Simulation summary

HSE06 ΔSCF on r2SCAN geometries predicts that Al on Si's site next to Se on Si's site in diamond cubic Si in Fd-3m (charge +1, atom: Si with 3 Si at 2.35 to 2.36 Å and 1 Se at 2.48 Å, 2.5 Å from the defect) (remark: such values missed their lab check; one k-point can split like atoms by about 0.3 eV; the frozen core may make Si's shifts 10 to 20% too large) has a Si 2p core-electron binding energy shift (ΔCEBE) relative to the pristine lattice of 1.26 eV.
r2SCAN meta-GGA gives an O atom (bonded to 1 In and 3 Zn; 3.81 Å from the defect) at an O vacancy (charge 0; the missing O was bonded to 4 Zn; nearest metals Zn at 1.7 Å, Zn at 1.9 Å, Zn at 1.9 Å, Zn at 3.0 Å and In at 3.4 Å) in amorphous indium gallium zinc oxide with an atomic ratio of In:Ga:Zn = 1:1:4 (remark: not checked against measurements; a learned potential made the glass; with the core hole its sign may differ) an initial-state O 1s core-level binding energy shift relative to the O average in the defect-free film of 0.06 eV and an initial-state O 1s core-level shift (CLS) from the same atom's binding energy in the pristine structure of -0.11 eV.
r2SCAN+rVV10 predicts that the clean MgO(100) surface with an adsorbed Ir_6 cluster (lowest in energy among the flat-lying isomers) has a closest Ir···Ir contact within the cluster of 2.33 Å, a minimum distance to surface O atoms of 2.04 Å, a Bader charge transfer from the cluster to the support (positive when the cluster loses electrons) of -0.71 e, a cluster net spin magnetic moment from Hirshfeld analysis of 0.0 μB and an adhesion energy relative to the free cluster frozen in its supported geometry (positive = bound) of 4.37 eV.
r2SCAN meta-GGA predicts that the Σ55 (756)[11-2] symmetric tilt grain boundary in fcc Cu (remark: not checked against measurements) has a work of separation of 2.69 J/m^2.
PBEsol at r2SCAN's lattice gives a vacancy of N next to interstitial H in wurtzite GaN in P63mc (charge +2, C3v symmetry) (remark: the H fills the vacancy) an average H–Ga bond length (3 bonds of the defect H, 72-site supercell, single k-point) of 2.094 Å.
HISS predicts that O_i near the a-HfO2/a-InGaZnO4 interface (1.8 Å into the amorphous HfO2 from interface 1, bonded to 3 Hf at charge +2, bonded to 1 Ga + 2 Hf + 1 In at charge -2) (remark: one site in one model; shallow levels aren't counted; a charge that is stable in HSE06 wasn't tried in r2SCAN; the defect moves or rebonds away from this site; its depth differs with its charge) has an equilibrium charge state for E_F = E_VBM of a-InGaZnO4 of 2 e and a q at E_F = E_CBM of amorphous InGaZnO4 of -2 e.
harmonic transition-state theory on RPBE//rev-vdW-DF2 predicts that the reaction Al(N(CH3)2)3* → Al(N(CH3)2)2* + N(CH3)2* on Al/Ni-terminated NiAl(110) has a lg(k_fwd/s⁻¹) at 200 °C of 6.6, a lg(k_fwd/s⁻¹) at 300 °C of 7.7, a lg(k_fwd/s⁻¹) at 400 °C of 8.6, a log10 of the reverse rate constant in s⁻¹ at 300 °C, per site at unit coverages of 11.0 and a base-10 logarithm of the reactive sticking coefficient at 300 °C of -5.6.
r2SCAN with spin–orbit coupling gives Mg3Pt2Al in Fd-3m (r2SCAN structure) a G/A (ballistic) across (001) of 0.372 ×10¹⁵ S/m², a G/A (ballistic) across (110) of 0.390 ×10¹⁵ S/m² and a G/A (ballistic) across (111) of 0.381 ×10¹⁵ S/m².
rev-vdW-DF2 gives C2H2 on Mo(110) with 10.7 preadsorbed O atoms per nm² (A = 1.12 nm²) (remark: this method missed its lab check on clean surfaces; the layer has a lower arrangement that the search missed) a surface binding energy of the adsorbate, E_b (negative if bound) of -3.47 eV and a ΔE_ads relative to the clean surface (positive = weaker adsorption) of 0.66 eV.
PBE0-D3(BJ)//ωB97X-D3(BJ) gives the gas-phase dissociative ionization e⁻ + Zr(OtBu)4 → Zr(OtBu)3⁺ + OtBu + 2 e⁻ (remark: not checked against measurements) a thermodynamic threshold (T = 0 K) of 10.38 eV.
LAK on r2SCAN geometries predicts that Mg-doped GaAs (F-43m, 8.1×10²⁰ cm⁻³, 3.7% of Ga sites substituted) (regularly spaced neutral dopants, constrained to the pristine r2SCAN cell, no SO coupling) (remark: the same calculation in HSE06 missed its lab check) has an energy upshift ΔE of the fundamental absorption edge of 0.425 eV, an optical effective mass of holes m*_opt of 0.458 m_e and a bare plasma frequency ω_p of 1.56 eV.
r2SCAN+rVV10 predicts that the reaction [C6H5N]H* + Hf(OtBu)4 → [C6H5N]Hf(OtBu)3* + tBuOH (Hf(OtBu)4 = tetrakis(tert-butoxo)hafnium) at a full inhibitor layer of aniline (bound by aniline → C6H6N* + ½ H2; 1.9 per nm²) on clean Ru(0001) surface (supercell area of 1.57 nm²) (remark: not checked against measurements) has a ΔE‡ relative to the separated reactants of -0.62 eV, an activation energy E_a referenced to the adsorbed state of 0.70 eV, a reaction energy from the separated reactants to the adsorbed products of -1.17 eV and an overall reaction energy, separated reactants to separated products of -0.37 eV.
transition-state theory on r2SCAN+rVV10 predicts that the reaction SnH2* → Sn* + H2(g) (elimination from an adsorbed fragment; the group's H leaves with one of its own H atoms) bridging the two atoms of one dimer (Ge and Ge) on otherwise clean Si(001)-2×1, with its top layer of Ge (2.36 nm² cell) (remark: not checked against measurements; the surface rearranged as it relaxed) has a log10 of the rate constant in s⁻¹ from the start of the path at 400 °C of 6.9, a log10 of the rate constant in s⁻¹ from the start of the path at 600 °C of 8.3, a log10 of the rate constant in s⁻¹ from the start of the path at 800 °C of 9.2 and a log10 of the rate constant in s⁻¹ from the start of the path at 1000 °C of 9.8.
GGA-PBEsol predicts that wurtzite AlN with Nd on 25% of the cation sites (stress-free, one quasi-random Al36Nd12N48 cell) (remark: not checked against measurements) has a lattice constant a of 3.305 Å and a c-axis length of 5.224 Å.
ωB97M(2)//PBE0-D3(BJ) gives the gas-phase reaction AlEt2Cl + NH3 → AlEt2(NH2) + HCl (remark: not checked against measurements) an enthalpy of reaction at 298 K of 72.9 kJ/mol.
GGA-PBEsol predicts that randomly distributed substitutional Rh on Al sites in RhAl (rhodium aluminide) in Pm-3m, No. 221 (6.1 defects per 100 lattice sites, i.e. 12% of the Al sublattice) has a N(E_F) of 0.55 states/(eV atom).
B2GP-PLYP-D3(BJ)//ωB97X-D3(BJ) gives the gas-phase dissociative electron attachment e⁻ + IrH2F2 → IrH2F⁻ + F (remark: not checked against measurements) a thermodynamic threshold (T = 0 K) of 1.75 eV.
HSE06 hybrid DFT predicts that F on O's site in amorphous Ga-Zn oxide (Ga:Zn = 5:1) (at an O site originally bonded to Ga at 1.83 Å, Ga at 1.86 Å, Ga at 1.93 Å, Fermi level at the conduction band minimum, against ½F2 and ½O2) (remark: a learned potential made the glass; not checked against measurements; one site in one model) has an E^f (q = +1) of 0.66 eV.
transition-state theory on r2SCAN+rVV10 gives one Ne atom in organosilicate glass (SiCOH) with two methyl groups to three Si (modelled as Si27C18O45H54) (at one cell's bottleneck, in a ring of 13 Si and 13 O atoms, centred 1.42 Å from the nearest atom of the undisturbed glass, closest contact Ne to H 2.31 Å) (remark: not checked against measurements; the glass is a bond-switching model; uncertain by an order of magnitude or more; a real film may be far more permeable) a log10 P at 25 °C for that cell (dilute-gas permeability P in mol/(m·s·Pa)) of -15.0, a log10 P at 200 °C for that cell (dilute-gas permeability P in mol/(m·s·Pa)) of -14.3 and a log10 P at 400 °C for that cell (dilute-gas permeability P in mol/(m·s·Pa)) of -13.9.
HSE06 ΔSCF on r2SCAN+rVV10 geometries gives an Os atom (bonded to 4 O) of gaseous osmium tetroxide (OsO4) (molecule in vacuo) (remark: its lab check passed, but lacked some of these elements; functionals disagree widely; less sure for a transition metal in a compound) a core-level Os 4f7/2 binding-energy shift (relative to Os bonded to 10 C in gaseous OsCp2) of 9.71 eV.
r2SCAN-D4/SMD//B3LYP-D4 with no outer waters predicts that the aqueous conversion of [FeF2(H2O)4] (octahedral, quintet) to [FeF2(H2O)3] (square pyramidal, quintet) (H₂O(l) used to balance the equation) (remark: not checked against measurements) has a ΔG°(25 °C) of 3.1 kJ/mol.
r2SCAN+rVV10 predicts that the ligand transfer F* + Hacac → acac* + HF, which hands acac to a top Y atom (originally bonded to 8 F) on (010) YF3 surface (cell area 1.66 nm²) (remark: not checked against measurements) has an adsorption energy before reaction (negative if bound) of -1.37 eV, an overall reaction energy, separated reactants to separated products of -0.03 eV, a reaction energy with products still adsorbed, relative to the separated reactants of -0.96 eV and a desorption energy of the product molecule of 0.93 eV.
RPBE gives a Si dangling bond (backed by two Si and one O) near the interface of HfO2 on Si(001) (0.4 Å into the Si from interface 1, the upper (001) face of Si against HfO2, total charge 0, reaction: Si• + HF → Si-F + H) (remark: one path at one site in one model; the released atom ends up bonded, not free; an end point may not be fully relaxed; the reactants have a lower arrangement; not checked against measurements) an energy of the initial state with respect to the neutral dangling bond plus free HF of 0.50 eV.
ωB97M-V//PBE0-D3(BJ) gives the gas-phase reaction Co(C5Me5)2 → Co(C5Me5) + C5Me5 (remark: not checked against measurements; a ground state's spin is unsure) a bond dissociation enthalpy at 298 K of 378.9 kJ/mol, a G(products) − G(reactants) at 298 K and 1 bar of 314 kJ/mol, a G(products) − G(reactants) at 500 K and 1 bar of 269 kJ/mol and a G(products) − G(reactants) at 700 K and 1 bar of 224 kJ/mol.